DFT results

r2SCAN predicts that Ag₅In in C2/m, monoclinic has an abs. cross section per particle volume (small sphere in water, 400–700 nm) of 25 μm²/μm³ and an abs. cross section per particle volume (small sphere in water, 700–1350 nm) of 1.2 μm²/μm³.
r2SCAN gives AgScCr₂O₈ in I4̄m2, tetragonal a rate of change of the band gap with pressure of -47.3 meV/GPa, a calculated ∂Eg/∂(ln V) of 5.16 eV, a calculated volume deformation potential of the minimum direct band gap of 5.16 eV and an inverse volume compressibility of 109 GPa.